Calculated properties

| formula | symmetry | functional | result | experimental value |
|---|---|---|---|---|
| copper zinc indium sulfide (CuZn3InS5) | Cm | r2SCAN meta-GGA | density 4.39 g/cm^3; E_compound − E_competing phases 24 meV atom⁻¹; cohesive energy (E_coh) 3.37 eV per atom | - |
| Cr3Si-type Nb3Pt | - | DFT (PBEsol) | density 11.65 g/cm^3; E_compound − E_competing phases -17 meV atom⁻¹; density of states at the Fermi level 1.30 per eV per atom | density 11.5 g/cm³ |
| Ni-Pt-Zn compound NiPt2Zn | P4/mmm | r2SCAN meta-GGA | density 15.66 g/cm^3; E_compound − E_competing phases 18 meV atom⁻¹; cohesive energy (E_coh) 4.74 eV per atom; density of states at the Fermi level 0.54 per eV per atom | - |
| Tm-Ti-Pd compound TmTi2Pd9 | P4/mmm | r2SCAN meta-GGA | density 11.02 g/cm^3; E_compound − E_competing phases -10 meV atom⁻¹; density of states at the Fermi level 0.14 per eV per atom | - |
| Sr-In-Al compound Sr3In3Al | Imm2 | r2SCAN+rVV10 | density 4.68 g/cm^3; E_compound − E_competing phases 37 meV atom⁻¹; cohesive energy (E_coh) 2.99 eV per atom; density of states at the Fermi level 0.47 per eV per atom | - |
| Sr2DyRuO6 | P21/c | r2SCAN meta-GGA | density 6.49 g/cm^3; E_compound − E_competing phases -26 meV atom⁻¹ | - |
| sodium cadmium oxide (NaCd3O4) | Cmmm | r2SCAN meta-GGA | density 6.92 g/cm^3; E_compound − E_competing phases 47 meV atom⁻¹; cohesive energy (E_coh) 3.15 eV per atom; density of states at the Fermi level 0.51 per eV per atom | - |
| Y-Mg-Pt compound YMg2Pt | Cmcm | r2SCAN+rVV10 | density 6.41 g/cm^3; E_compound − E_competing phases 11 meV atom⁻¹; cohesive energy (E_coh) 4.25 eV per atom; density of states at the Fermi level 0.52 per eV per atom | - |